Simulation summary

Cd5Mg3 in P3m1, +3% uniaxial strain along [1-100], other dimensions held; DFT-PBEsol (remark: doubtful); energy relative to the unstrained cell 3.316 meV/atom
trigonal Se, -1.2% biaxial strain in the (0001) plane; DFT (LDA); energy relative to the unstrained cell 1.612 meV/atom; mean in-plane stress, positive in tension -0.621 GPa
Co2Fe3 in C2/m, +2% biaxial strain in the (010) plane, other dimensions held; PET-OMat-S (machine-learned potential); energy relative to the unstrained cell 10.89 meV/atom; mean in-plane stress, positive in tension 7.340 GPa
AlInSb2 in R3m, +0.75% biaxial strain in the (0001) plane; MACE-MPA-0 (machine-learned potential); energy relative to the unstrained cell 1.036 meV/atom; mean in-plane stress, positive in tension 0.663 GPa
fluorite-type H2Lu, -3% biaxial strain in the (001) plane, other dimensions held; PET-OMat-S (machine-learned potential); energy relative to the unstrained cell 12.78 meV/atom; mean in-plane stress, positive in tension -7.055 GPa
BaTe3 in P-421m, +2.4% uniaxial strain along [100], other dimensions held; PET-OMat-S (machine-learned potential); energy relative to the unstrained cell 2.629 meV/atom; uniaxial stress, positive in tension 0.995 GPa
AlAs2Ga3P2 in Amm2, -1.2% uniaxial strain along [010]; PBEsol+D3(BJ) (remark: doubtful: it includes the strain energy of another functional's geometry); energy relative to the unstrained cell -2.020 meV/atom
AlGa3O6 in Cm, -1.5% biaxial strain in the (001) plane; GFN1-xTB (tight binding); energy relative to the unstrained cell 4.066 meV/atom; mean in-plane stress, positive in tension -4.002 GPa
Al2CoCu in P4/mmm, +2.4% uniaxial strain along [110], other dimensions held; MACE-MPA-0 (machine-learned potential); energy relative to the unstrained cell 5.591 meV/atom; uniaxial stress, positive in tension 5.836 GPa
N2TaW in P3m1, +4.5% biaxial strain in the (0001) plane; SevenNet-0 (machine-learned potential); energy relative to the unstrained cell 57.67 meV/atom; mean in-plane stress, positive in tension 13.52 GPa
O3PbTi in Amm2, -3% biaxial strain in the (100) plane, other dimensions held; MACE-MPA-0 (machine-learned potential); energy relative to the unstrained cell 15.54 meV/atom; mean in-plane stress, positive in tension -7.213 GPa
SnGe3O8 in C2/m, +0.5% biaxial strain in the (001) plane; SevenNet-0 (machine-learned potential); energy relative to the unstrained cell 0.511 meV/atom; mean in-plane stress, positive in tension 1.571 GPa